We ran PBEsol on PbRuO3 (lead ruthenium oxide) (Pm-3m) (lattice fixed to that of BaRuO3) (remark: doubtful) and found that its net magnetization is 0.29 Bohr magnetons per atom.